Calculated properties

Calculations on Au8 In2 Sn1 [Immm] with r2SCAN yield a volume per atom of 19.6 Å3/atom.
Calculations on Si1 Ta1 V1 [Pnma] with r2SCAN yield a volume per atom of 14.5 Å3/atom.
Calculations on B1 Cr1 Ti1 [C2/m] with r2SCAN yield a volume per atom of 10.9 Å3/atom.
Calculations on Fe3 Ge4 Y2 [Cmce] with r2SCAN yield a volume per atom of 17.0 Å3/atom.
Calculations on Ca2 In3 Ir2 Zn1 [Cm] with r2SCAN yield a volume per atom of 21.6 Å3/atom.
With r2SCAN, we obtain for K1 Np1 O6 Pb2 [C2/m] a volume per atom of 18.1 Å3/atom.
Calculations on Ga2 In5 [P4/mbm] with r2SCAN yield a volume per atom of 24.6 Å3/atom.
Calculations on Fe2VS3 [P21/m] with r2SCAN+rVV10 yield a volume per atom of 17.7 Å3/atom.
With r2SCAN, we obtain for Zr3AlC [Cmcm] a volume per atom of 18.2 Å3/atom.
Calculations on Ca3PuBr8 [R-3m] with r2SCAN+rVV10 yield a volume per atom of 32.8 Å3/atom.
Calculations on Ag5 Ga6 Mg1 [C2/m] with r2SCAN yield a volume per atom of 17.2 Å3/atom.
Calculations on Au5 Ca1 Mg4 [P4/mmm] with r2SCAN yield a volume per atom of 18.6 Å3/atom.
Calculations on Ag1 F6 Pd2 [C2/m] with r2SCAN yield a volume per atom of 16.8 Å3/atom.
With r2SCAN, we obtain for SrS2 [I4/mcm] a volume per atom of 24.0 Å3/atom.
With r2SCAN, we obtain for Al1 N2 S1 Zr4 [P-6m2] a volume per atom of 15.7 Å3/atom.
With r2SCAN, we obtain for As2 Mn1 Pd7 Te2 [I4/mmm] a volume per atom of 18.9 Å3/atom.